Computed values

1. CsBiIn2Br6 [R3, No. 146]: r²SCAN+rVV10 theoretical minimum direct band gap with spin-orbit coupling 1.16 eV
2. PdRuO4 [P21/c, No. 14]: r²SCAN stiffness matrix element C46 -44.0 GPa
3. Y5Se4S [I4/mmm]: r²SCAN number of 4d electrons per yttrium atom in filled states 2.2, number of 4p electrons per selenium atom in filled states 4.6, occupied Se 4p band center relative to the Fermi level -5.22 eV, number of 3p electrons per sulfur atom in filled states 4.6, occupied S 3p band center relative to the Fermi level -5.62 eV
4. Dy2Al [Pnma]: r²SCAN incompressibility 58 GPa
5. Sr3Ta2O8 [R-3m, No. 166]: r²SCAN non-SOC r2SCAN band gap 4.88 eV
6. V2Fe3Zn [P4/mmm, No. 123]: r²SCAN Re ε_r at 633 nm wavelength 1.5, imaginary part of the relative permittivity at 633 nm 30
7. ordered CuSiAs0.5P1.5 [C2, No. 5]: HSE theoretical bandgap 0.0 eV
8. Hf4ZnGe [P4/mcc, No. 124]: r²SCAN absolute value of the nuclear quadrupole coupling constant of zinc 18.7 MHz, highest ν_NQR(Zn) 5.62 MHz, main component V_zz of the EFG tensor at Ge 12.6 ×10²¹ V/m², electric field gradient asymmetry η at the germanium nucleus 0.00, absolute value of the nuclear quadrupole coupling constant of germanium 59.9 MHz, highest ν_NQR(Ge) 9.99 MHz
9. ScInTeO6 [P-31c, No. 163]: r²SCAN valence-band hole effective mass within the ab plane 9.8 m₀, m_h* (∥ c) 3.0 m₀
10. SrCaYBiO6 [P-1]: r²SCAN electron band mass 0.73 m₀
11. Sb2I2F11 [C2, No. 5]: r²SCAN+rVV10 average Bader volume of Sb 8.3 Å^3, average Bader volume of I 35.3 Å^3, average Bader volume of F 15.5 Å^3
12. SrLa2RhO6 [P21/c, No. 14]: r²SCAN mean net atomic charge of Sr from Bader analysis 1.55 e, mean net atomic charge of La from Bader analysis 2.13 e, mean net atomic charge of Rh from Bader analysis 1.62 e, mean net atomic charge of O from Bader analysis -1.24 e
13. Ba4Pd3ThO12 [R-3m, No. 166]: r²SCAN electron DOS mass m_de 18 m₀, electron effective density of states (Nc) at room temperature 2e+21 per cm³, splitting between the lowest and second-lowest conduction bands 0.00 eV, effective mass of holes 4.5 m₀, hole DOS effective mass 8.6 m₀, valence-band effective DOS at room temperature 6.3e+20 per cm³
14. BaLaRuIn2 [P4/mmm]: r²SCAN ε″ (interband, 0.5 eV) 19, ε″ (interband, 0.75 eV) 13, ε″ (interband, 1 eV) 13, ε″ (interband, 1.25 eV) 12, ε″ (interband, 1.5 eV) 11, ε″ (interband, 2 eV) 13
15. K2PbNpCl8 [P2/m, No. 10]: r²SCAN+U energy above the convex hull 64 meV atom⁻¹, D_calc 3.26 g/cm^3
16. K3CuP2S7 [P21/c]: r²SCAN+rVV10 number of 3p electrons per potassium atom in filled states 6.0, centroid of the occupied K 3p PDOS (E_VBM = 0) -13.22 eV, number of 3d electrons per copper atom in filled states 9.7, centroid of the occupied Cu 3d PDOS (E_VBM = 0) -1.24 eV, number of 3p electrons per phosphorus atom in filled states 2.8, number of 3p electrons per sulfur atom in filled states 4.7
17. C20H15AuN2Sn [C2/c, No. 15]: r²SCAN+rVV10 energy separation between the two highest valence bands 0.00 eV
18. K2CaMgBi2 [P-4m2, No. 115]: r²SCAN+rVV10 ΔH_f -0.7 eV per atom
19. Sr2ZrIrO6 [Fm-3m, No. 225]: r²SCAN D(E_F) with spin-orbit interaction 0.34 per eV per atom
20. GaSnMoO6 [P42nm, No. 102]: r²SCAN+U bulk-to-shear modulus ratio 2.05, longitudinal acoustic velocity 7.68 km/s, v_t 4.18 km/s, average sound velocity 4.66 km/s, Debye temperature T_D 623 K, amorphous limit of the lattice thermal conductivity 1.8 W/m-K
21. Y4IrAg3 [P4/mmm, No. 123]: r²SCAN average Bader volume of Y 16.2 Å^3, average Bader volume of Ir 29.5 Å^3, average Bader volume of Ag 29.3 Å^3
22. Sc4RuAu3 [P4/mmm, No. 123]: r²SCAN number of 3d electrons per scandium atom in filled states 1.8, occupied Sc 3d band center relative to the Fermi level -2.37 eV, number of 4d electrons per ruthenium atom in filled states 7.5, occupied Ru 4d band center relative to the Fermi level -2.09 eV, number of 5d electrons per gold atom in filled states 9.6, occupied Au 5d band center relative to the Fermi level -5.29 eV
23. Ba4Ti3O10 [Fmm2]: r²SCAN incompressibility 105 GPa
24. spinel CuCo2Se4 [Fd-3m, No. 227]: r²SCAN incompressibility 102 GPa